First-principles data

S substituting for Si at the coincidence interface of tetragonal MoSi2(110) with N-terminated WC-type TaN(0001), substituting on the most open Si site, one solute atom per 0.71 nm², matched at 4:9 surface cells, rotated by 0.1°, TaN strained by 2.8% and 2.5%; r2SCAN (remark: not checked against measurements; an idealized interface, with no sites tried inside the TaN); E_seg relative to a substitutional site in bulk MoSi2 (negative if bound): -1.52 eV
indium arsenide InAs in F-43m, (111) coherent twin boundary, a rotation twin, under 2% compressive biaxial strain in the plane; LDA on r²SCAN geometries (remark: not checked against measurements); fault energy per unit area: 13.0 mJ/m²
hydroxylated β-Ga2O3(010) (5.8 terminal OH/nm², 5.8 bridging OH/nm²), N atom (in C6H6N; bonded to H and C, and to Ga of the surface) of the adsorbed product of the step OH* + aniline → NHPh* + H2O, coverage 0.73 per nm²; r²SCAN ΔSCF on r²SCAN+rVV10 geometries (remark: not checked against measurements; the product may have lower forms); N 1s core-electron binding energy shift ΔCEBE relative to N with 2 H and C as bonded neighbours in aniline vapour: -2.92 eV; initial-state part of the N 1s shift (relative to N bonded to 2 H and C in gaseous aniline): -0.98 eV; final-state (screening) part of the N 1s shift (relative to N bonded to 2 H and C in gaseous aniline): -1.94 eV
a-InGaZnO4 obtained at a quenching rate of 270 K ps⁻¹, Ga atom (bonded to 5 O; 3.61 Å from the defect) at an O vacancy (charge +2; the missing O was bonded to 1 Ga and 2 Zn; nearest metals Zn at 2.2 Å, Zn at 2.4 Å, Ga at 2.5 Å, Ga at 2.7 Å and Ga at 2.7 Å); r2SCAN (remark: such values missed their lab check; a learned potential made the glass; includes a lasting rearrangement of the glass); ⁷¹Ga quadrupole coupling C_Q (eQV_zz/h): 21.9 MHz; ηQ: 0.43
bare NiSi (010) substrate (Pnma axes, b < a, c), O atom (bonded to O, and to Si of the surface; one of 2 alike) of intact adsorbed O2, coverage 0.89 per nm²; RPBE ΔSCF on r²SCAN+rVV10 geometries (remark: its lab check passed, but had no case like this; the thin slab distorts; the surface is metastable, as it has a lower form; at best metastable, as a reacted form is lower); binding energy of the O 1s photoemission line (zero at the Fermi level, calibrated using one measured line): 530.82 eV
Sn-substituted perovskite CaTiO3 (5 Sn on Ti sites per 8 formula units), one quasi-random cell, stress-free, space group P1, pseudocubic axes a ≤ b ≤ c, single domain at 0 K and fixed strain; PBEsol (remark: not checked against measurements; r2SCAN+rVV10 overestimates undoped CaTiO3's permittivity); effective k value along a over ±1 MV/cm: 37.0; induced dipole moment per unit volume along a at 1 MV/cm (stiffer bias polarity): 2.89 μC cm⁻²; energy stored per unit volume at 1 MV/cm along a, in the less easily polarised sense: 1.42 J/cm³; P(1 MV/cm) − P(0) along a in the softer sense: 3.47 μC cm⁻²; capacitive energy density at an a-axis electric field of 1 MV/cm with the softer polarity: 1.82 J/cm³
Si2H6 on F-terminated wurtzite ZnO(10-10), 11.9 F per nm², coverage 0.75 per nm², intact; r²SCAN+rVV10 (remark: the surface is metastable, as it has a lower form; at best metastable, as a reacted form is lower in r2SCAN+rVV10; some Bader basins are ill defined); q_ads (Bader, net): 0.09 e
Mo((CH3)3CN)2(N(CH3)2) adsorbed on Mo(321); r²SCAN+rVV10//rev-vdW-DF2 (remark: the same calculation in rev-vdW-DF2 missed its lab check); formation energy relative to Mo(s), CH4(g), NH3(g) and H2(g): 3.93 eV
FeB-type YPt, r2SCAN structure, axes b < c < a; r²SCAN with spin–orbit coupling; ρλ along the a axis at constant λ: 16.1 ×10⁻¹⁶ Ω m²; resistivity–mean free path product for transport along b, constant-λ approximation: 15.2 ×10⁻¹⁶ Ω m²; product of bulk resistivity and electron mean free path for current along c, with constant mean free path: 29.6 ×10⁻¹⁶ Ω m²; ρλ product (constant mean free path, from the direction-averaged conductivity): 18.6 ×10⁻¹⁶ Ω m²
the gas-phase reaction Zn(NMe2)2 + NH3 → Zn(NH2)(NMe2) + HNMe2; r²SCAN-D4//PBE0-D3(BJ) (remark: not checked against measurements; the saddle lies below the separated products; the barrier from the reactants' complex may be much higher); enthalpy of activation at 298 K (one step, relative to separated reactants): -9.0 kJ mol⁻¹
amorphous In-Ga-Zn oxide (In:Ga:Zn = 1:1:4), O atom (bonded to 1 In, 1 Ga and 1 Zn; 2.90 Å from the defect) at an O vacancy holding one H (charge +1; as H on metal; the missing O was bonded to 1 In and 2 Zn; nearest metals Zn at 1.8 Å, In at 2.0 Å, Zn at 3.0 Å, Zn at 3.1 Å and Ga at 3.1 Å); LAK on r²SCAN geometries (remark: such values missed their lab check; a learned potential made the glass); ¹⁷O quadrupolar coupling constant C_Q: 4.55 MHz
(101) face of alpha-cristobalite SiO2 carrying 4.9 hydroxyls per square nanometre as single silanols, C atom (in C4H13N2Zr; bonded to 3 H and N; C-N 1.44 Å) of the adsorbed product of the step O-Zr(NMe2)3* → O-ZrH(NMe2)2* + MeN=CH2 (earlier: Zr(NMe2)4 binds at O-H and loses NMe2 as HNMe2), coverage 0.61 per nm²; HSE06 ΔSCF on r²SCAN+rVV10 geometries (remark: not checked against measurements; the product may have lower forms); C 1s BE shift vs. C bonded to 3 H and N in TDMAZ vapor: 0.45 eV
amorphous In-Zn-O with In:Zn = 1:3, O atom (bonded to 2 In and 2 Zn; 3.14 Å from the defect) at an O vacancy holding one H (charge -1; as H on metal; the missing O was bonded to 1 In and 3 Zn; nearest metals Zn at 1.9 Å, Zn at 2.0 Å, Zn at 2.1 Å, In at 2.1 Å and Zn at 3.0 Å); r2SCAN (remark: such values missed their lab check; a learned potential made the glass; it may ionize in a larger cell; metals trap two of the electrons, and in HSE06 such forms are almost never as stable as charge +1; the sign means little, as η is near 1); ¹⁷O quadrupolar coupling constant C_Q: 3.59 MHz; ηQ: 0.98
Al(N(CH3)2)3 adsorbed on Al/Ni-terminated NiAl(110); optB88-vdW//rev-vdW-DF2 (remark: the same calculation in rev-vdW-DF2 missed its lab check); adsorption energy E_ads (negative = bound): -2.69 eV; formation energy relative to Al(s), CH4(g), NH3(g) and H2(g): 1.94 eV
(314) twin grain boundary of β-Sn; PBEsol (remark: not checked against measurements; a lower structure may exist; may depend on the cell's size); interfacial work of separation: 0.88 J/m2
wurtzite Al0.67Sc0.33N doped with 8.33% Ga on the cation sites, (0001) film at +2% biaxial strain, one quasi-random Al28Sc16Ga4N48 cell, uniform polarization reversal through the layered hexagonal structure; HSE06 on r²SCAN+rVV10 geometries; calculated band gap (at the transition state): 2.67 eV
Ru(CO)4 on Al-terminated RuAl(100); rev-vdW-DF2; nearest-neighbour Ru_ads–Al_surf distance: 2.76 Å; nearest-neighbour C_ads–Al_surf distance: 2.10 Å; r_max(Ru–C), adsorbate-internal bonds: 2.06 Å; r_max(C–O), adsorbate-internal bonds: 1.18 Å
gaseous ZrClBr2, name: dibromochlorozirconium; binary-encounter-Bethe (BEB) theory on Hartree-Fock orbitals with an ωB97M-V threshold (remark: not checked against measurements; Hartree-Fock's electronic state may differ from DFT's); electron-impact TICS at 8 eV: 0.00227 Å²; electron-impact TICS at 10 eV: 0.232 Å²; electron-impact TICS at 12 eV: 0.486 Å²; electron-impact TICS at 15 eV: 2.74 Å²; electron-impact TICS at 20 eV: 6.72 Å²; electron-impact TICS at 30 eV: 11.2 Å²
Si-terminated HfSi(210) (lattice constants b < c < a) with adsorbed SiHOCH3; optB88-vdW//rev-vdW-DF2 (remark: the same calculation in rev-vdW-DF2 missed its lab check); formation energy referenced to gas-phase CH4, H2O, SiH4 and H2: -0.73 eV
monoclinic HfO2, As substitutional on Hf (As_{Hf}), net spin 1 μB at charge 0 and 0 μB at charge -1; DD-r²SCAN (remark: one charge is never the lowest (negative U); such barriers missed their lab check, and real ones can be far lower); classical electron capture barrier at charge 0 from the configuration coordinate diagram: 1.50 eV; Marcus-theory energy barrier to electron capture, initial charge 0: 2.04 eV
4H-SiC(0001) with a single hydrogen atom chemisorbed on each first-layer Si atom, etch step (*C)3SiH + CH3(g) → (*C)3Si• + CH4(g) (CH3• taking H), 0.98 nm² cell; HSE06-D3(BJ)//r²SCAN+rVV10 (remark: this method missed its lab check on barriers; on the hexagonally stacked one of this polytype's two terraces; semilocal DFT tends to lower or remove radicals' barriers); activation energy from the adsorbed state: 0.14 eV; barrier height relative to the separated reactants: 0.01 eV; ΔE‡_rev (adsorbed products → TS): 0.91 eV; overall barrier height (greatest energy of any state above any preceding one, desorption steps included): 0.14 eV
isolated Al adatom on an unsupported GaSe monolayer; HSE06 (remark: the defect holds the carrier little better than the perfect sheet does; such values missed their lab check); (+/2+) double donor level above the valence band: -0.63 eV; (+/2+) double donor level below the conduction band: 3.48 eV; CTL (+2/+1) w.r.t. vacuum: -6.94 eV
tetragonal (P42/nmc) phase of ZrO2 doped with Ca on 3.12% of cation sites, with 1.56% of the O sites vacant for charge compensation, clamped to the polar phase's (001) plane at 0% biaxial strain, in its own lowest orientation, one quasi-random Zr31CaO63 cell; LDA (remark: not checked against measurements); average ion-clamped dielectric constant ε∞: 5.47
isolated Co atom on suspended single-layer h-BN containing a hexavacancy whose 6 edge atoms are each passivated by one H, where it lands; r²SCAN+rVV10; net Bader charge of Co: 0.16 e; atomic moment of cobalt by Hirshfeld analysis: 2.72 μB; total spin moment M_tot: 3 μB; shortest cobalt–boron distance: 2.05 Å